Calculations on CH3C(CH)OH adsorbed on Al/Ru-terminated RuAl(110) with rev-vdW-DF2 yield an O–H bond distance in the adsorbate of 0.99 Å. Calculations on H2O adsorbed on the MeCp-precovered Ir(111) surface (1.9 MeCp/nm²) (1.61 nm² cell) with rev-vdW-DF2 yield an O–H bond distance in the adsorbate of 0.98 Å. Calculations on CH3CHOH adsorbed on Mo(110) with a precoverage of 1.7 C6H6 nm⁻² (1.75 nm² cell) with rev-vdW-DF2 yield an O–H bond distance in the adsorbate of 0.98 Å.